Computed values

Compound & Symmetry & Case & Theory & Remark & Result \\
\hline
ScPd4As2 & P4_2/mnm & - & GGA-PBEsol & - & D(E) averaged from about 0.4 eV below to about 0.4 eV above EF 0.587 states/eV per atom \\
TaPd9Sb2 & P4/mmm & - & r²SCAN & - & D(E) averaged from about 0.4 eV below to about 0.4 eV above EF 0.486 states/eV per atom \\
B2 RuAl & Pm-3m & - & HSEsol & doubtful & D(E) averaged from about 0.4 eV below to about 0.4 eV above EF 0.599 states/eV per atom \\
YIrSn & Pnma & - & r2SCAN+SOC & - & D(E) averaged from about 0.4 eV below to about 0.4 eV above EF 0.514 states/eV per atom \\
TiV2NiSi2 & R-3m & - & optB88-vdW & - & D(E) averaged from about 0.4 eV below to about 0.4 eV above EF 1.108 states/eV per atom \\
Zr2Rh3Ni3 & Pmmm & - & r²SCAN & - & D(E) averaged from about 0.4 eV below to about 0.4 eV above EF 0.644 states/eV per atom; degree of spin polarisation around EF -28.26 %; maximum local spin moment 0.476 Bohr magnetons \\
SrPd4Ag & F-43m & neutral point defect V_Sr, 24-atom cell & r²SCAN & - & D(E) averaged from about 0.4 eV below to about 0.4 eV above EF 0.585 states/eV per atom \\
NdFe4P12 & Im-3 & neutral point defect C_i, 34-atom cell & GGA-PBEsol & - & D(E) averaged from about 0.4 eV below to about 0.4 eV above EF 0.339 states/eV per atom; degree of spin polarisation around EF 81.03 %; net spin magnetization integrated over the cell 6.006 Bohr magnetons; maximum local spin moment 2.938 Bohr magnetons \\
NbC & P6_3/mmc & vanadium dopant on a Nb site (site 1 of 2), 1 in 24 & r2SCAN+SOC & - & D(E) averaged from about 0.4 eV below to about 0.4 eV above EF 0.383 states/eV per atom \\
TiNb2WC2 & Pm & neutral point defect V_W (site 2 of 2), 24-atom cell & GGA-PBEsol & - & D(E) averaged from about 0.4 eV below to about 0.4 eV above EF 0.651 states/eV per atom \\
Fe13Ge3 & Pm-3m & Ir substituting for Fe (site 2 of 4), 1 in 26 & BEEF-vdW & - & D(E) averaged from about 0.4 eV below to about 0.4 eV above EF 0.891 states/eV per atom; degree of spin polarisation around EF -31.92 %; net spin magnetization integrated over the cell 55.39 Bohr magnetons; maximum local spin moment 2.552 Bohr magnetons \\
WRu3Ge4 & R3 & - & GGA-PBEsol & - & D(E) averaged from about 0.4 eV below to about 0.4 eV above EF 0.614 states/eV per atom \\
cubic Laves phase TaCo2 & - & point defect Sb_Co, 1 in 16 & DFT-LDA & - & D(E) averaged from about 0.4 eV below to about 0.4 eV above EF 1.439 states/eV per atom; net spin magnetization integrated over the cell 0.001 Bohr magnetons; maximum local spin moment 0.001 Bohr magnetons \\
Ti5NbC2N4 & P3m1 & neutral point defect V_Ti (site 4 of 5), 48-atom cell & OFR2 & doubtful: the cells may differ in a second way, such as a distortion that only some of them made, so their differences needn't come from the stated change & D(E) averaged from about 0.4 eV below to about 0.4 eV above EF 0.309 states/eV per atom \\
Y3RuGa3Ge2 & P31m & - & GGA-PBEsol & - & D(E) averaged from about 0.4 eV below to about 0.4 eV above EF 0.369 states/eV per atom \\
HfTi4N4 & I4/m & - & DFT-LDA & - & D(E) averaged from about 0.4 eV below to about 0.4 eV above EF 0.461 states/eV per atom \\
Mo8P5 & Pm & point defect Sb_P (site 3 of 5), 1 in 10 & r²SCAN & - & D(E) averaged from about 0.4 eV below to about 0.4 eV above EF 0.589 states/eV per atom \\
Y4BiTe3 & Cmmm & - & HSE & - & D(E) averaged from about 0.4 eV below to about 0.4 eV above EF 0.451 states/eV per atom \\
NbIr3 & R-3m & - & AM05 & - & D(E) averaged from about 0.4 eV below to about 0.4 eV above EF 0.437 states/eV per atom \\
YFe2Ga2C & P4/mmm & neutral point defect Ga_Fe, 24-atom cell & GGA-PBEsol & - & D(E) averaged from about 0.4 eV below to about 0.4 eV above EF 0.611 states/eV per atom \\
SiSn & P2/m & - & vdW-DF2 & - & D(E) averaged from about 0.4 eV below to about 0.4 eV above EF 0.144 states/eV per atom \\
Ta3Nb4CN6 & I4mm & point defect Sb_Nb (site 3 of 4), 12.5% Sb & HSE & doubtful: the cell isn't fully relaxed & D(E) averaged from about 0.4 eV below to about 0.4 eV above EF 0.322 states/eV per atom \\
HfNbTi3C5 & R3m & point defect Zr_Ti (site 3 of 3), 1 in 12 & HSE & - & D(E) averaged from about 0.4 eV below to about 0.4 eV above EF 0.167 states/eV per atom \\
Ti4AlGeC2 & P-6m2 & - & GGA-PBEsol & - & D(E) averaged from about 0.4 eV below to about 0.4 eV above EF 0.395 states/eV per atom \\